## K2 O3 Sn2 (space group R32, #155)
r²SCAN+rVV10 results
density: 4.16 g/cm³
energy relative to competing phases: 8 meV atom⁻¹
cohesive energy of the solid: 4.10 eV per atom
measured: K2 O3 Sn2 (rhombohedral, R-3m): density = 3.98 g/cm³

## As3 Te1 Th3 (space group R3c, #161), (02-21) surface plane
DFT (r2SCAN) results
remark: on the As side of (02−21), N next to Th, H to As and Th
r2SCAN activation energy for dissociation of adsorbed NH3: 0.95 eV
r2SCAN TS energy for NH3 dissociation relative to the gas-phase molecule and clean surface: -0.21 eV
DFT-r2SCAN energy of side-by-side NH3 dissociation products: -1.10 eV

## Cu57 S8 (space group P4mm, #99)
r²SCAN+rVV10 results
density: 7.80 g/cm³
energy relative to competing phases: 44 meV atom⁻¹
cohesive energy of the solid: 4.03 eV per atom
electronic DOS g(EF): 0.42 per eV per atom

## Ba1 O6 Pa1 Ta1 (space group P312, #149)
DFT (r2SCAN) results
magnetic moment: 0.0 μB/atom

## Cd1 S1 Se1 Zn1 (space group Pca21, #29)
r²SCAN+rVV10 results
shear modulus μ: 22 GPa
elastic modulus (E): 59 GPa

## VO (space group Pmmn), double counting: following, kelvin: 600
r²SCAN+DMFT at 600 K results
DMFT magnetic-ion character of the band-edge states (lesser of the two edge values, 0 if there is no gap or a broad band defines it): 92 %

## Bi2 Te4 Y1 (space group R-3m, #166)
r²SCAN+rVV10 results
density: 6.91 g/cm³
energy relative to competing phases: 136 meV atom⁻¹
cohesive energy of the solid: 3.39 eV per atom
electronic DOS g(EF): 0.56 per eV per atom

## BaHfZrOs3PtAl2 (space group Pmmn)
DFT (PBEsol) results
magnetic moment: 0.0 μB/atom

## Eu1 O48 V16 Zn7 (space group C2/m, #12), (11-1) surface plane
DFT (r2SCAN) results
remark: perhaps lowered by a distortion
γ_surf: 0.9 J m-2

## orthorhombic Bi2SiO5 (space group Cmc21, #36)
hybrid DFT (HSE06) results
computed minimum direct energy gap: 4.06 eV
computed band gap including spin-orbit coupling: 3.73 eV
density: 7.74 g/cm³
energy relative to competing phases: 22 meV atom⁻¹

## Al2 Bi1 Te4 (space group P-4n2, #118)
r²SCAN+rVV10 results
magnetic moment: 0.0 μB/atom

## orthorhombic BaCl2
DFT (r2SCAN) results
density: 3.89 g/cm³
energy relative to competing phases: -2876 meV atom⁻¹
cohesive energy of the solid: 4.49 eV per atom
measured: density = 3.856 g/cm³ (listed as specific gravity), cohesive energy = 305.5 kcal/mol (experimental atomization energy per formula unit)

## Al1 Ir1 Y6 (space group Pmc21, #26)
DFT (r2SCAN) results
volume: 29 Å³ per atom

## Cu1 In11 Se36 Si12 (space group C2, #5)
HSE06+D3 results
E_f: -0.6 eV per atom

## RbAu(OH)4 (space group I222)
hybrid DFT (HSE06) results
computed minimum direct energy gap: 4.54 eV

## C3 Mg1 Mo3 (space group Pm-3m, #221)
DFT (r2SCAN) results
magnetic moment: 0.0 μB/atom

## Ca3 Co8 Ge8 Na2 (space group I4/mmm, #139)
r²SCAN+rVV10 results
magnetic moment: 0.0 μB/atom

## Hf1 I4 (space group C2/c, #15)
G0W0@r²SCAN (with r²SCAN's spin-orbit coupling added) results
computed lowest direct energy gap at the G0W0 level including spin–orbit interaction: 3.35 eV
computed G₀W₀+SOC gap difference Eg(direct) − Eg(fundamental): 0.00 eV

## Mg3 Ni2 (space group P4132, #213), (210) surface plane, NM calculation
DFT (r2SCAN) results
WF: 3.5 eV

## Ag1 In2 Mn2 Rh3 (space group Pmmn, #59)
DFT (r2SCAN) results
E_f: -0.4 eV per atom

## CdBeO2 (space group Pna21)
hybrid DFT (HSE06) results
volume: 10 Å³ per atom

## Rh2 Si2 Y1 (space group I4/mmm, #139)
DFT (r2SCAN) results
E_f: -1.2 eV per atom

## Mn11CrSe12 (space group C2/m)
hybrid DFT (HSE06) results
magnetic moment: 0.0 μB/atom

## Ca1 Ga2 Ni2 (space group I4/mmm, #139), (001) surface plane
DFT (r2SCAN) results
WF: 2.4 eV